Calculated properties

At the SevenNet-0 (machine-learned potential) level, AuCuSn2 (P-3m1) shows a volume of 21.3 Å³/atom.

According to r2SCAN, a neutral Ni-on-Al antisite in hexagonal AlNiY (#189) (27-atom simulation cell) has a density of states within about 0.4 eV of the Fermi level of 0.690 states/eV per atom.

At the PBE+D3(BJ) level, a nanosheet of monoclinic MoSe$_{2}$Te$_{2}$Zr (#8) (1L) shows a density of states within about 0.2 eV of the Fermi level of 0.425 states/eV per atom.

At the PBEsol level, L10 NiPd(110) (#123) (9.4-Å-thick slab) shows a surface energy of 2.11 J/m2.